At the r²SCAN level, an O atom (bonded to 3 In and 1 Ga; 3.21 Å from the defect) at interstitial H (charge -1; as H on metal; nearest metals Zn at 1.7 Å, In at 1.9 Å, Zn at 2.6 Å, Zn at 3.4 Å and Ga at 3.4 Å) in amorphous InGaZnO4 (remark: such values missed their lab check; a learned potential made the glass; usually not the lowest form at this charge) shows a C_Q (e²qQ/h) of ¹⁷O of -1.43 MHz and an asymmetry parameter η of the electric field gradient tensor of 0.82. According to r²SCAN, an O atom (bonded to 1 In and 2 Ga; to 1 In and 3 Ga without the defect; 3.27 Å from the defect) at interstitial H (charge +1; as a hydroxyl; nearest metals Ga at 2.6 Å, Zn at 2.6 Å, Ga at 2.6 Å, Ga at 2.9 Å and Ga at 3.3 Å) in amorphous In-Ga-Zn oxide (In:Ga:Zn = 2:3:1) (remark: such values missed their lab check; a learned potential made the glass) has a C_Q (e²qQ/h) of ¹⁷O of 4.87 MHz and an asymmetry parameter η of the electric field gradient tensor of 0.45. At the HSE06 on r2SCAN geometries level, an O atom (bonded to 1 In, 2 Ga and 1 Zn; 3.18 Å from the defect) at an O vacancy holding one H (charge +1; as H on metal; the missing O was bonded to 2 In, 1 Ga and 1 Zn; nearest metals Zn at 1.8 Å, In at 2.0 Å, In at 2.1 Å, Ga at 2.8 Å and Ga at 3.5 Å) in non-crystalline In–Ga–Zn oxide with [In]:[Ga]:[Zn] = 3:1:2 (remark: such values missed their lab check; a learned potential made the glass; the sign means little, as η is near 1) shows a C_Q (e²qQ/h) of ¹⁷O of 3.92 MHz. According to HSE06 on r2SCAN geometries, an O atom (bonded to 3 Ga; 3.26 Å from the defect) at interstitial H (charge +1; as a hydroxyl; nearest metals Ga at 2.4 Å, Ga at 2.4 Å, Ga at 2.7 Å, Ga at 2.7 Å and Ga at 2.7 Å) in amorphous Ga2O3 (remark: such values missed their lab check; a learned potential made the glass) has a C_Q (e²qQ/h) of ¹⁷O of 6.43 MHz. At the r²SCAN level, an O atom (bonded to 3 In and 1 Ga; 2.96 Å from the defect) at interstitial H (charge +1; as a hydroxyl; nearest metals In at 2.7 Å, In at 2.7 Å, In at 2.9 Å, Ga at 2.9 Å and In at 3.0 Å) in a-In-Ga-O (cation ratio In:Ga = 1:1) (remark: such values missed their lab check; a learned potential made the glass) shows a C_Q (e²qQ/h) of ¹⁷O of 1.42 MHz and an asymmetry parameter η of the electric field gradient tensor of 0.60. According to HSE06 on r2SCAN geometries, an O atom (bonded to 2 In and 2 Zn; 2.89 Å from the defect) at interstitial H (charge +1; as a hydroxyl; nearest metals Zn at 2.7 Å, In at 2.7 Å, In at 2.9 Å, Zn at 3.0 Å and In at 3.2 Å) in a-In-Zn-O (cation ratio In:Zn = 2:1) (remark: such values missed their lab check; a learned potential made the glass) has a C_Q (e²qQ/h) of ¹⁷O of -1.24 MHz. At the r²SCAN level, an O atom (bonded to 1 Ga and 3 Zn; 3.96 Å from the defect) at interstitial H (charge +1; as a hydroxyl; nearest metals Ga at 2.3 Å, Zn at 2.4 Å, Zn at 2.5 Å, Zn at 2.6 Å and In at 3.1 Å) in non-crystalline In–Ga–Zn oxide with [In]:[Ga]:[Zn] = 1:1:2 (remark: such values missed their lab check; a learned potential made the glass) shows a C_Q (e²qQ/h) of ¹⁷O of 1.15 MHz and an asymmetry parameter η of the electric field gradient tensor of 0.45. At the HSE06 on r2SCAN geometries level, an O atom (bonded to 2 In, 1 Ga and 1 Zn; 3.56 Å from the defect) at an O vacancy (charge 0; the missing O was bonded to 2 In and 1 Zn; nearest metals In at 1.3 Å, In at 2.2 Å, Zn at 2.8 Å, Ga at 3.2 Å and In at 3.5 Å) in non-crystalline In–Ga–Zn oxide with [In]:[Ga]:[Zn] = 3:1:1 (remark: such values missed their lab check; a learned potential made the glass; includes a lasting rearrangement of the glass) shows a C_Q (e²qQ/h) of ¹⁷O of -4.24 MHz. At the LAK on r2SCAN geometries level, an O atom (bonded to 1 In and 2 Zn; 2.82 Å from the defect) at interstitial H (charge -1; as H on metal; nearest metals In at 1.9 Å, In at 2.3 Å, Zn at 2.6 Å, Zn at 2.9 Å and In at 3.2 Å) in a-In-Zn-O (cation ratio In:Zn = 5:1) (remark: such values missed their lab check; a learned potential made the glass; usually not the lowest form at this charge) shows a C_Q (e²qQ/h) of ¹⁷O of 3.01 MHz. At the r²SCAN level, an O atom (bonded to 3 In and 1 Zn; 3.95 Å from the defect) at an O vacancy holding one H (charge +1; as H on metal; the missing O was bonded to 3 In and 1 Ga; nearest metals Ga at 2.1 Å, In at 2.2 Å, In at 2.3 Å, In at 2.6 Å and Zn at 3.6 Å) in amorphous In-Ga-Zn oxide (In:Ga:Zn = 3:2:1) (remark: such values missed their lab check; a learned potential made the glass) shows a C_Q (e²qQ/h) of ¹⁷O of 3.43 MHz and an asymmetry parameter η of the electric field gradient tensor of 0.28. According to LAK on r2SCAN geometries, an O atom (bonded to 2 Ga and 1 Zn; 3.62 Å from the defect) at interstitial H (charge -1; as H on metal; nearest metals In at 1.7 Å, Ga at 2.5 Å, Ga at 2.6 Å, Ga at 3.3 Å and Ga at 3.3 Å) in non-crystalline In–Ga–Zn oxide with [In]:[Ga]:[Zn] = 2:2:1 (remark: such values missed their lab check; a learned potential made the glass; the structure isn't a minimum in HSE06; usually not the lowest form at this charge) has a C_Q (e²qQ/h) of ¹⁷O of 5.25 MHz. According to LAK on r2SCAN geometries, an O atom (bonded to 1 Ga and 2 Zn; 3.01 Å from the defect) at an O vacancy (charge +2; the missing O was bonded to 1 Ga and 2 Zn; nearest metals Ga at 1.8 Å, Zn at 2.6 Å, Zn at 3.0 Å, Zn at 3.3 Å and Zn at 3.5 Å) in non-crystalline In–Ga–Zn oxide with [In]:[Ga]:[Zn] = 1:3:6 (remark: such values missed their lab check; a learned potential made the glass; includes a lasting rearrangement of the glass) has a C_Q (e²qQ/h) of ¹⁷O of 4.73 MHz. According to r²SCAN, an O atom (bonded to 2 In and 2 Zn; to 1 In and 2 Zn without the defect; 3.79 Å from the defect) at an O vacancy (charge 0; the missing O was bonded to 4 In; nearest metals In at 1.7 Å, In at 1.9 Å, In at 2.1 Å, In at 2.6 Å and Zn at 3.2 Å) in non-crystalline In–Ga–Zn oxide with [In]:[Ga]:[Zn] = 5:1:3 (remark: such values missed their lab check; a learned potential made the glass; it may ionize in a larger cell) has a C_Q (e²qQ/h) of ¹⁷O of -1.60 MHz and an asymmetry parameter η of the electric field gradient tensor of 0.40. According to HSE06 on r2SCAN geometries, an O atom (bonded to 3 In; 3.32 Å from the defect) at an O vacancy (charge +2; the missing O was bonded to 4 In; nearest metals In at 2.2 Å, In at 2.3 Å, In at 2.3 Å, In at 2.7 Å and In at 3.6 Å) in amorphous In2O3 (remark: such values missed their lab check; a learned potential made the glass; includes a lasting rearrangement of the glass) has a C_Q (e²qQ/h) of ¹⁷O of 5.29 MHz. At the HSE06 on r2SCAN geometries level, an O atom (bonded to 2 In and 1 Zn; to 3 In and 1 Zn without the defect; 3.95 Å from the defect) at interstitial H (charge -1; as a hydroxyl; nearest metals Zn at 2.5 Å, Zn at 2.5 Å, Zn at 2.7 Å, In at 2.9 Å and Zn at 3.1 Å) in a-In-Zn-O (cation ratio In:Zn = 1:2) (remark: such values missed their lab check; a learned potential made the glass; it may ionize in a larger cell; metals trap two of the electrons, and in HSE06 such forms are almost never as stable as charge +1; includes a lasting rearrangement of the glass) shows a C_Q (e²qQ/h) of ¹⁷O of 4.27 MHz. According to LAK on r2SCAN geometries, an O atom (bonded to 4 Zn; to 3 Zn without the defect; 2.79 Å from the defect) at an O vacancy holding two H (charge 0; as two H on metals; the missing O was bonded to 2 Ga and 1 Zn; nearest metals Ga at 1.7 Å, Zn at 1.9 Å, Ga at 2.9 Å, Zn at 3.4 Å and Zn at 3.6 Å) in a-Ga-Zn-O (cation ratio Ga:Zn = 1:5) (remark: such values missed their lab check; a learned potential made the glass; includes a lasting rearrangement of the glass) has a C_Q (e²qQ/h) of ¹⁷O of 2.65 MHz. According to HSE06 on r2SCAN geometries, an O atom (bonded to 2 In and 1 Ga at 1.84 to 2.15 Å) in amorphous In-Ga oxide (In:Ga = 2:1) (defect-free, quenched sample 1) (remark: such values missed their lab check; a learned potential made the glass) has a C_Q (e²qQ/h) of ¹⁷O of 3.59 MHz. At the HSE06 on r2SCAN geometries level, an O atom (bonded to 1 In and 3 Zn; 3.13 Å from the defect) at interstitial H (charge -1; as H on metal; nearest metals Zn at 1.7 Å, In at 1.9 Å, Zn at 2.6 Å, Zn at 2.8 Å and Zn at 3.2 Å) in amorphous In-Zn oxide (In:Zn = 1:3) (remark: such values missed their lab check; a learned potential made the glass; usually not the lowest form at this charge; the sign means little, as η is near 1) shows a C_Q (e²qQ/h) of ¹⁷O of 1.50 MHz. At the r²SCAN level, an O atom (bonded to 3 In and 1 Zn at 1.98 to 2.38 Å) in non-crystalline In–Ga–Zn oxide with [In]:[Ga]:[Zn] = 4:2:3 (defect-free, melt-quenched sample 4) (remark: such values missed their lab check; a learned potential made the glass) shows a C_Q (e²qQ/h) of ¹⁷O of 2.61 MHz and an asymmetry parameter η of the electric field gradient tensor of 0.51. According to HSE06 on r2SCAN geometries, an O atom (bonded to 1 In, 1 Ga and 1 Zn; 3.09 Å from the defect) at an O vacancy (charge 0; the missing O was bonded to 1 Ga and 2 Zn; nearest metals Zn at 1.5 Å, Ga at 1.6 Å, Zn at 1.8 Å, Zn at 3.4 Å and In at 3.6 Å) in amorphous In-Ga-Zn oxide (In:Ga:Zn = 1:1:4) (remark: such values missed their lab check; a learned potential made the glass) has a C_Q (e²qQ/h) of ¹⁷O of -4.27 MHz. At the HSE06 on r2SCAN geometries level, an O atom (bonded to 3 In at 2.10 to 2.19 Å) in amorphous In-Ga-Zn oxide (In:Ga:Zn = 10:1:1) (defect-free, quenched sample 2) (remark: such values missed their lab check; a learned potential made the glass) shows a C_Q (e²qQ/h) of ¹⁷O of 4.33 MHz. According to r²SCAN, an O atom (bonded to 3 In and 1 Ga; 2.62 Å from the defect) at an O vacancy holding two H (charge 0; as two H on metals; the missing O was bonded to 1 In and 2 Ga; nearest metals Ga at 1.9 Å, Ga at 2.0 Å, In at 2.3 Å, In at 3.2 Å and Ga at 3.2 Å) in a-In-Ga-O (cation ratio In:Ga = 3:1) (remark: such values missed their lab check; a learned potential made the glass; the sign means little, as η is near 1) has a C_Q (e²qQ/h) of ¹⁷O of 2.17 MHz and an asymmetry parameter η of the electric field gradient tensor of 0.92. At the r²SCAN level, an O atom (bonded to 2 Ga; to 1 In and 2 Ga without the defect; 2.58 Å from the defect) at an O vacancy holding one H (charge -1; as H on metal; the missing O was bonded to 1 In, 1 Ga and 1 Zn; nearest metals In at 2.2 Å, In at 2.6 Å, Ga at 3.3 Å, Zn at 3.6 Å and Ga at 3.8 Å) in non-crystalline In–Ga–Zn oxide with [In]:[Ga]:[Zn] = 2:1:1 (remark: such values missed their lab check; a learned potential made the glass; it may ionize in a larger cell; metals trap two of the electrons, and in HSE06 such forms are almost never as stable as charge +1; includes a lasting rearrangement of the glass) shows a C_Q (e²qQ/h) of ¹⁷O of 4.28 MHz and an asymmetry parameter η of the electric field gradient tensor of 0.85. At the LAK on r2SCAN geometries level, an O atom (bonded to 2 In and 2 Ga at 1.90 to 2.39 Å) in non-crystalline In–Ga–Zn oxide with [In]:[Ga]:[Zn] = 1:4:1 (defect-free, melt-quenched sample 1) (remark: such values missed their lab check; a learned potential made the glass; the sign means little, as η is near 1) shows a C_Q (e²qQ/h) of ¹⁷O of -2.29 MHz. According to LAK on r2SCAN geometries, an O atom (bonded to 3 In and 1 Zn; 3.50 Å from the defect) at an O vacancy (charge 0; the missing O was bonded to 1 In and 2 Ga; nearest metals Ga at 1.4 Å, In at 1.9 Å, Ga at 2.0 Å, In at 3.5 Å and In at 3.6 Å) in non-crystalline In–Ga–Zn oxide with [In]:[Ga]:[Zn] = 4:1:1 (remark: such values missed their lab check; a learned potential made the glass) has a C_Q (e²qQ/h) of ¹⁷O of 2.73 MHz. At the r²SCAN level, an O atom (neighbours Ga at 1.81 Å (which has 4 O), Zn at 1.91 Å (4 O), Zn at 1.94 Å (4 O); 3.72 Å from the defect) at an O vacancy holding one H (charge +1; as H on metal; the missing O was bonded to 2 Ga and 1 Zn; nearest metals Ga at 1.7 Å, Zn at 2.9 Å, Ga at 3.0 Å, Zn at 3.4 Å and Zn at 3.4 Å) in amorphous Ga-Zn oxide (Ga:Zn = 1:2) (remark: such values missed their lab check; a learned potential made the glass) shows a C_Q (e²qQ/h) of ¹⁷O of 5.98 MHz and an asymmetry parameter η of the electric field gradient tensor of 0.23. According to LAK on r2SCAN geometries, an O atom (bonded to 2 In and 1 Ga; 3.06 Å from the defect) at interstitial H (charge -1; as a hydroxyl; nearest metals Ga at 2.4 Å, In at 2.5 Å, Ga at 3.0 Å, In at 3.3 Å and Ga at 3.3 Å) in amorphous In-Ga-Zn oxide (In:Ga:Zn = 1:2:1) (remark: such values missed their lab check; a learned potential made the glass; metals trap two of the electrons, and in HSE06 such forms are almost never as stable as charge +1; includes a lasting rearrangement of the glass) has a C_Q (e²qQ/h) of ¹⁷O of 4.36 MHz. At the HSE06 on r2SCAN geometries level, an O atom (bonded to 4 In; 2.61 Å from the defect) at an O vacancy holding two H (charge 0; as two H on metals; the missing O was bonded to 3 In; nearest metals In at 2.0 Å, In at 2.4 Å, In at 2.5 Å, In at 2.6 Å and In at 3.1 Å) in non-crystalline In–Ga–Zn oxide with [In]:[Ga]:[Zn] = 5:1:6 (remark: such values missed their lab check; a learned potential made the glass; includes a lasting rearrangement of the glass) shows a C_Q (e²qQ/h) of ¹⁷O of 2.95 MHz.